Task: estimate the rev-vdW-DF2 result for the band of the Si-O stretch of OH bonded to Si (mixed with the bend of OH bonded to Si; motion of the slab's own bonds; 7 modes per cell) at the reacting site before the step O-SiMe3* + Al2Me6 → O-Al2Me5* + SiMe4 (earlier: SiMe3(NMe2) binds at O-H and loses NMe2 as HNMe2) on hydroxylated (101) face of α-cristobalite SiO<sub>2</sub> with 4.9 OH nm⁻² present as single silanols (lateral cell size 1.6 nm²) (remark: such values missed their lab check in r2SCAN+rVV10).
Answer: intensity-weighted mean harmonic frequency 896 cm⁻¹